Calculated properties

1. Hf(OEt)4 adsorbed on TiN(111), with a full layer of O in the places of the next N, and H on one O in three, coverage 0.62 per nm², intact: rev-vdW-DF2 (remark: an idealized termination; at best metastable, as a reacted form is lower in r2SCAN+rVV10) shortest Hf(adsorbate)-O(surface) bond length 2.19 angstrom
2. HfF$_{4}$/α-cristobalite SiO$_{2}$(101), surface groups: 2.4 OSiMe3 nm⁻² + 2.4 OH nm⁻², coverage 0.61 per nm², intact: r2SCAN+rVV10 (remark: distant slab atoms move, so it may depend on the cell's size; one of several forms of this termination) shortest Hf(adsorbate)-O(surface) bond length 2.31 angstrom, shortest donor-H-to-acceptor distance in O-H···F hydrogen bonds from the surface 1.93 angstrom, largest change in Hf-F bond length on adsorption 0.040 angstrom